First-principles data

[r2SCAN meta-GGA] Ba2TlPCl2 (#187), under biaxial strain of +4.5% in the (0001) plane (remark: doubtful): d_max from Ba to its first coordination shell = 3.551 angstrom
[TASK] RuO4 (#15), external pressure of 2 GPa: conduction-band effective mass = 2.62 m0